DFT-r2SCAN gives the (Ge_Si–N_Si) defect complex in diamond cubic silicon [Fd3̄m] (charge +1, C3v symmetry, local vibrational mode: the only one, 2-fold degenerate) (remark: may depend on the cell's size and k-points) a harmonic frequency of 525 cm^-1 and a harmonic mode frequency computed with fewer finite displacements for comparison across exchange-correlation functionals of 527 cm^-1.